{"compound": "dissociation of an isolated CCl3I molecule into CCl2I and Cl⁻ upon capture of a free electron", "method": "CCSD(T)//ωB97X-D3(BJ)", "remark": "not checked against measurements", "thermochemical threshold Eth(0 K) [eV]": -0.66}
{"compound": "the gas-phase dissociative ionization e⁻ + ScCl3(CO) → ScCl3⁺ + CO + 2 e⁻", "method": "r2SCAN-D4//ωB97X-D3(BJ)", "remark": "not checked against measurements", "thermochemical threshold Eth(0 K) [eV]": 11.36}
{"compound": "gas-phase ion-pair formation e⁻ + AlH2(NHMe) → AlH2⁻ + NHMe⁺ (rearranged) + e⁻", "method": "B2GP-PLYP-D3(BJ)//ωB97X-D3(BJ)", "remark": "not checked against measurements", "thermochemical threshold Eth(0 K) [eV]": 9.36}
{"compound": "dissociation of an isolated CrOCl molecule into CrO and Cl⁻ upon capture of a free electron", "method": "ωB97M-V//ωB97X-D3(BJ)", "remark": "not checked against measurements", "thermochemical threshold Eth(0 K) [eV]": 0.76}
{"compound": "gas-phase dissociative electron attachment e⁻ + AlH3(NHMe2) → AlH2(NHMe2) + H⁻", "method": "B2GP-PLYP-D3(BJ)//ωB97X-D3(BJ)", "remark": "not checked against measurements", "thermochemical threshold Eth(0 K) [eV]": 3.17}
{"compound": "gas-phase electron–OsOCl collision process yielding the OsO⁺ fragment ion, a neutral Cl atom and 2 free electrons", "method": "ωB97M-V//ωB97X-D3(BJ)", "remark": "not checked against measurements; a ground state's spin is unsure", "thermochemical threshold Eth(0 K) [eV]": 13.59}
{"compound": "gas-phase electron–BCl2 collision process yielding the BCl⁺ fragment ion, a neutral Cl atom and 2 free electrons", "method": "PBE0-D3(BJ)//ωB97X-D3(BJ)", "remark": "not checked against measurements", "thermochemical threshold Eth(0 K) [eV]": 13.48}
{"compound": "gas-phase EI fragmentation pathway PdO(OH) + e⁻ → [PdO]⁺ + OH + 2e⁻", "method": "r2SCAN-D4//ωB97X-D3(BJ)", "remark": "not checked against measurements", "thermochemical threshold Eth(0 K) [eV]": 11.89}
{"compound": "dipolar dissociation (DD) channel e⁻ + MoSCl3 → Cl⁻ + [MoSCl2]⁺ + e⁻ (gas phase)", "method": "r2SCAN-D4//ωB97X-D3(BJ)", "remark": "not checked against measurements", "thermochemical threshold Eth(0 K) [eV]": 8.58}
{"compound": "gas-phase dissociative electron attachment e⁻ + 2-C4F8 → CF3CFCFCF2⁻ + F", "system": "parent molecule: (E)-octafluoro-2-butene", "method": "B2GP-PLYP-D3(BJ)//ωB97X-D3(BJ)", "remark": "not checked against measurements", "thermochemical threshold Eth(0 K) [eV]": 2.72}
{"compound": "the gas-phase dissociative electron attachment e⁻ + TeO2Cl2 → TeOCl2 + O⁻", "method": "PBE0-D3(BJ)//ωB97X-D3(BJ)", "remark": "not checked against measurements", "thermochemical threshold Eth(0 K) [eV]": 0.53}
{"compound": "the gas-phase ion-pair formation e⁻ + BMe(NMe2)2 → BMe(NMe2)⁺ + NMe2⁻ + e⁻", "method": "PBE0-D3(BJ)//ωB97X-D3(BJ)", "remark": "not checked against measurements", "thermochemical threshold Eth(0 K) [eV]": 9.79}
{"compound": "the gas-phase dissociative electron attachment e⁻ + SiH2(NEt2) → SiH(NEt2)⁻ + H", "method": "PBE0-D3(BJ)//ωB97X-D3(BJ)", "remark": "not checked against measurements", "thermochemical threshold Eth(0 K) [eV]": 2.01}
{"compound": "gas-phase ion-pair formation e⁻ + ZnMe(SMe) → Zn(SMe)⁺ + CH3⁻ + e⁻", "method": "B2GP-PLYP-D3(BJ)//ωB97X-D3(BJ)", "remark": "not checked against measurements", "thermochemical threshold Eth(0 K) [eV]": 10.82}
{"compound": "dissociative electron attachment to gas-phase YI2 yielding YI⁻ + I", "method": "ωB97M-V//ωB97X-D3(BJ)", "remark": "not checked against measurements; includes a large, rough spin-orbit shift", "thermochemical threshold Eth(0 K) [eV]": 2.67}
{"compound": "gas-phase dissociative electron attachment e⁻ + WCl5(SMe2) → WCl4(SMe2)⁻ + Cl", "method": "ωB97M-V//ωB97X-D3(BJ)", "remark": "not checked against measurements; far from the other functionals", "thermochemical threshold Eth(0 K) [eV]": 0.33}